Relaxed structures from a DFT study of RuOF4 adsorbed on Ru(0001) precovered with 11.8 H per nm²

They can include metastable forms and reference structures, such as a clean host or a free molecule. Learned potentials proposed many of the starting structures, and made any amorphous part.

A slab (F4H12ORu65), relaxed in rev-vdW-DF2 with the first 32 atoms held:
82
Lattice="10.8425 0 0 -5.4212 9.3898 0 0 0 22.5" pbc="T T F"
Ru 0 1.565 6
Ru 2.711 1.565 6
Ru 5.421 1.565 6
Ru 8.132 1.565 6
Ru -1.355 3.912 6
Ru 1.355 3.912 6
Ru 4.066 3.912 6
Ru 6.777 3.912 6
Ru -2.711 6.26 6
Ru 0 6.26 6
Ru 2.711 6.26 6
Ru 5.421 6.26 6
Ru -4.066 8.607 6
Ru -1.355 8.607 6
Ru 1.355 8.607 6
Ru 4.066 8.607 6
Ru 1.355 0.783 8.138
Ru 4.066 0.783 8.138
Ru 6.777 0.783 8.138
Ru 9.487 0.783 8.138
Ru 0 3.13 8.138
Ru 2.711 3.13 8.138
Ru 5.421 3.13 8.138
Ru 8.132 3.13 8.138
Ru -1.355 5.477 8.138
Ru 1.355 5.477 8.138
Ru 4.066 5.477 8.138
Ru 6.777 5.477 8.138
Ru -2.711 7.825 8.138
Ru 0 7.825 8.138
Ru 2.711 7.825 8.138
Ru 5.421 7.825 8.138
Ru 0.007 1.565 10.243
Ru 8.137 1.566 10.248
Ru 4.067 3.88 10.208
Ru 0 6.259 10.239
Ru 2.701 6.277 10.226
Ru -1.351 8.609 10.225
Ru 2.71 1.574 10.259
Ru 5.441 1.564 10.251
Ru -1.351 3.913 10.252
Ru 1.365 3.902 10.263
Ru 6.779 3.917 10.275
Ru -2.719 6.263 10.27
Ru 5.426 6.274 10.267
Ru -4.08 8.602 10.283
Ru 1.37 8.612 10.273
Ru 4.08 8.601 10.293
Ru 4.007 5.458 12.227
Ru 8.14 3.134 12.341
Ru 1.349 5.493 12.317
Ru 1.356 0.799 12.387
Ru 4.071 0.773 12.362
Ru 6.771 0.837 12.382
Ru 9.493 0.829 12.381
Ru -0.007 3.118 12.381
Ru 5.444 3.136 12.37
Ru 2.745 3.161 12.412
Ru 6.798 5.449 12.392
Ru -1.365 5.49 12.381
Ru 2.722 7.746 12.404
Ru -2.672 7.845 12.37
Ru 0.007 7.819 12.366
Ru 5.419 7.839 12.47
H 1.35 8.633 13.348
H 5.402 1.549 13.426
H 8.139 1.548 13.433
H 2.73 1.585 13.41
H 1.357 3.925 13.387
H -1.367 3.952 13.416
H 0.028 6.274 13.405
H -2.505 6.419 13.445
H -1.317 8.616 13.411
H -3.761 8.766 13.44
H 4.009 8.794 13.367
H 0.019 1.523 13.457
O 4.265 4.131 13.743
Ru 4.917 6.002 14.411
F 3.089 6.96 14.437
F 6.709 5.138 14.514
F 5.638 7.803 14.755
F 4.535 5.617 16.216

A slab (F4H12ORu65), relaxed in rev-vdW-DF2 with the first 32 atoms held:
82
Lattice="10.8425 0 0 -5.4212 9.3898 0 0 0 22.5" pbc="T T F"
Ru 0 1.565 6
Ru 2.711 1.565 6
Ru 5.421 1.565 6
Ru 8.132 1.565 6
Ru -1.355 3.912 6
Ru 1.355 3.912 6
Ru 4.066 3.912 6
Ru 6.777 3.912 6
Ru -2.711 6.26 6
Ru 0 6.26 6
Ru 2.711 6.26 6
Ru 5.421 6.26 6
Ru -4.066 8.607 6
Ru -1.355 8.607 6
Ru 1.355 8.607 6
Ru 4.066 8.607 6
Ru 1.355 0.783 8.138
Ru 4.066 0.783 8.138
Ru 6.777 0.783 8.138
Ru 9.487 0.783 8.138
Ru 0 3.13 8.138
Ru 2.711 3.13 8.138
Ru 5.421 3.13 8.138
Ru 8.132 3.13 8.138
Ru -1.355 5.477 8.138
Ru 1.355 5.477 8.138
Ru 4.066 5.477 8.138
Ru 6.777 5.477 8.138
Ru -2.711 7.825 8.138
Ru 0 7.825 8.138
Ru 2.711 7.825 8.138
Ru 5.421 7.825 8.138
Ru -0.001 1.557 10.246
Ru 8.123 1.565 10.246
Ru -1.361 3.91 10.248
Ru 1.359 3.906 10.244
Ru 4.07 3.902 10.226
Ru 2.708 6.274 10.243
Ru -1.359 8.593 10.24
Ru 2.719 1.571 10.268
Ru 5.439 1.568 10.271
Ru 6.768 3.914 10.292
Ru -2.709 6.257 10.272
Ru 0.007 6.258 10.257
Ru 5.418 6.269 10.279
Ru -4.071 8.608 10.27
Ru 1.37 8.616 10.303
Ru 4.078 8.598 10.29
Ru 2.71 3.131 12.33
Ru 3.99 5.417 12.3
Ru 1.358 5.463 12.323
Ru -2.667 7.848 12.327
Ru 1.347 0.775 12.375
Ru 4.065 0.772 12.368
Ru 6.783 0.814 12.388
Ru 9.511 0.775 12.377
Ru 0.025 3.145 12.353
Ru 8.137 3.154 12.38
Ru -1.37 5.489 12.378
Ru 6.823 5.471 12.377
Ru -0.005 7.816 12.377
Ru 2.758 7.78 12.412
Ru 5.444 7.885 12.413
Ru 5.405 3.168 12.457
H 2.694 0.023 13.422
H 8.155 0.055 13.394
H 4.087 2.171 13.425
H 9.453 2.317 13.377
H 1.377 2.382 13.394
H 0.045 4.698 13.395
H -1.393 6.998 13.447
H 1.256 7.003 13.381
H 0.018 9.388 13.415
H -0.041 0.49 13.531
H 6.782 2.446 13.458
H -2.222 4.418 13.532
O 4.41 4.426 13.965
Ru 5.139 6.198 14.38
F 6.936 5.394 14.502
F 3.35 7.18 14.454
F 5.921 8.05 14.534
F 4.96 6.074 16.254

A slab (F4H12ORu65, net moment 0.2 μB), relaxed in rev-vdW-DF2 with the first 32 atoms held:
82
Lattice="10.8425 0 0 -5.4212 9.3898 0 0 0 22.5" pbc="T T F"
Ru 0 1.565 6
Ru 2.711 1.565 6
Ru 5.421 1.565 6
Ru 8.132 1.565 6
Ru -1.355 3.912 6
Ru 1.355 3.912 6
Ru 4.066 3.912 6
Ru 6.777 3.912 6
Ru -2.711 6.26 6
Ru 0 6.26 6
Ru 2.711 6.26 6
Ru 5.421 6.26 6
Ru -4.066 8.607 6
Ru -1.355 8.607 6
Ru 1.355 8.607 6
Ru 4.066 8.607 6
Ru 1.355 0.783 8.138
Ru 4.066 0.783 8.138
Ru 6.777 0.783 8.138
Ru 9.487 0.783 8.138
Ru 0 3.13 8.138
Ru 2.711 3.13 8.138
Ru 5.421 3.13 8.138
Ru 8.132 3.13 8.138
Ru -1.355 5.477 8.138
Ru 1.355 5.477 8.138
Ru 4.066 5.477 8.138
Ru 6.777 5.477 8.138
Ru -2.711 7.825 8.138
Ru 0 7.825 8.138
Ru 2.711 7.825 8.138
Ru 5.421 7.825 8.138
Ru 1.362 3.911 10.238
Ru 0.004 6.259 10.246
Ru 2.721 6.259 10.248
Ru 0.007 1.559 10.252
Ru 2.722 1.559 10.258
Ru 5.419 1.563 10.293
Ru 8.134 1.56 10.256
Ru -1.353 3.911 10.268
Ru 4.068 3.908 10.265
Ru 6.769 3.92 10.281
Ru -2.706 6.24 10.257
Ru 5.427 6.256 10.297
Ru -4.061 8.602 10.255
Ru -1.345 8.607 10.251
Ru 1.357 8.609 10.25
Ru 4.077 8.6 10.266
Ru 9.457 0.808 12.324
Ru 1.341 0.856 12.348
Ru 0.004 3.131 12.331
Ru 2.698 3.142 12.34
Ru -2.669 7.801 12.29
Ru 4.039 0.76 12.413
Ru 6.787 0.78 12.38
Ru 5.414 3.146 12.388
Ru 8.134 3.131 12.376
Ru 1.353 5.445 12.362
Ru -1.348 5.488 12.367
Ru 4.06 5.488 12.394
Ru 6.79 5.523 12.434
Ru -0.017 7.818 12.353
Ru 2.732 7.824 12.367
Ru 5.389 7.836 12.383
H 6.762 2.349 13.424
H -1.341 2.352 13.407
H 4.048 2.38 13.386
H -2.596 4.598 13.412
H 0.025 4.691 13.41
H 2.683 4.671 13.416
H 5.36 4.702 13.43
H -1.297 7.024 13.428
H 1.344 7.059 13.362
H 0.115 9.354 13.395
H 2.738 9.355 13.425
H 3.646 6.789 13.525
O 1.094 0.947 14.256
F 7.1 6.327 14.382
Ru -3.779 8.588 14.433
F 3.493 0.07 14.46
F 5.174 8.008 14.513
F -3.447 8.226 16.248

A slab (F4H12ORu65), relaxed in rev-vdW-DF2 with the first 32 atoms held:
82
Lattice="10.8425 0 0 -5.4212 9.3898 0 0 0 22.5" pbc="T T F"
Ru 0 1.565 6
Ru 2.711 1.565 6
Ru 5.421 1.565 6
Ru 8.132 1.565 6
Ru -1.355 3.912 6
Ru 1.355 3.912 6
Ru 4.066 3.912 6
Ru 6.777 3.912 6
Ru -2.711 6.26 6
Ru 0 6.26 6
Ru 2.711 6.26 6
Ru 5.421 6.26 6
Ru -4.066 8.607 6
Ru -1.355 8.607 6
Ru 1.355 8.607 6
Ru 4.066 8.607 6
Ru 1.355 0.783 8.138
Ru 4.066 0.783 8.138
Ru 6.777 0.783 8.138
Ru 9.487 0.783 8.138
Ru 0 3.13 8.138
Ru 2.711 3.13 8.138
Ru 5.421 3.13 8.138
Ru 8.132 3.13 8.138
Ru -1.355 5.477 8.138
Ru 1.355 5.477 8.138
Ru 4.066 5.477 8.138
Ru 6.777 5.477 8.138
Ru -2.711 7.825 8.138
Ru 0 7.825 8.138
Ru 2.711 7.825 8.138
Ru 5.421 7.825 8.138
Ru 0.007 1.565 10.24
Ru 5.438 1.568 10.245
Ru 8.133 1.563 10.239
Ru -1.352 3.913 10.243
Ru 4.067 3.884 10.206
Ru 0 6.259 10.245
Ru 2.702 6.277 10.228
Ru -1.357 8.603 10.239
Ru 2.712 1.575 10.268
Ru 1.365 3.901 10.263
Ru 6.774 3.916 10.29
Ru -2.717 6.262 10.27
Ru 5.423 6.269 10.269
Ru -4.078 8.602 10.266
Ru 1.367 8.613 10.281
Ru 4.076 8.594 10.289
Ru 4 5.445 12.239
Ru 1.352 0.78 12.344
Ru 1.353 5.492 12.32
Ru -2.697 7.868 12.338
Ru 4.049 0.77 12.37
Ru 6.768 0.81 12.368
Ru 9.511 0.824 12.364
Ru -0.026 3.127 12.379
Ru 5.408 3.146 12.442
Ru 8.163 3.121 12.372
Ru 2.759 3.153 12.395
Ru -1.351 5.486 12.383
Ru 6.803 5.479 12.401
Ru 2.71 7.748 12.404
Ru 0.006 7.816 12.378
Ru 5.459 7.858 12.449
H 4.025 8.774 13.325
H 0.005 1.526 13.441
H 2.732 1.54 13.408
H 8.187 1.53 13.411
H 5.349 1.555 13.42
H 1.344 3.908 13.365
H -1.396 3.951 13.448
H 0.029 6.256 13.415
H -2.456 6.433 13.415
H -1.343 8.638 13.412
H 1.338 8.632 13.37
H 6.813 3.405 13.488
O 4.271 4.245 13.828
Ru 4.996 6.093 14.394
F 3.148 7.005 14.437
F 6.799 5.299 14.567
F 5.807 7.929 14.583
F 4.697 5.851 16.241
